* Ge₂O₃, isolated sheet: GAM electron affinity 2.11 eV
* molybdenum diphosphide (MoP₂) in No. 36, (100) slab, 7.8 Å thick layer: r2SCAN+rVV10 density of states within about 0.2 eV of the Fermi level 0.723 states/eV per atom